Computed values

free-standing (111) slab of polar orthorhombic (Pca21) Hf₀.₅Zr₀.₅O₂ with 6 cation layers, polarization along c, Hf and Zr on alternating planes, (1×2) surface cell of 91 Å² with 2 OH⁻ bound to the positive side and 2 H⁺ to the negative side
functional: r2SCAN+rVV10
remark: not checked against measurements; sensitive to the arrangement of H
vacuum level at the polarization's positive face minus that at its negative face: 0.64 eV
change in ionisation energy from the bare film (from the bulk band edge, mean of both faces): -0.60 eV

free-standing (111) slab of polar orthorhombic (Pca21) ZrO₂ with 5 cation layers, P ∥ c, 4 HF(ads) per face, 46 Å² cell
functional: LDA on r2SCAN+rVV10 geometries
remark: not checked against measurements; some molecules are loosely bound and turn easily; sensitive to the arrangement of H
vacuum level at the polarization's positive face minus that at its negative face: -2.13 eV

free-standing (011) slab of polar orthorhombic (Pca21) HfO₂ with 8 cation layers, polar direction c, 37 Å² surface cell with 1 H⁺ attached to the negative face and 1 OH⁻ to the positive face
functional: r2SCAN+rVV10
remark: not checked against measurements; sensitive to the arrangement of H
vacuum level at the polarization's positive face minus that at its negative face: 1.31 eV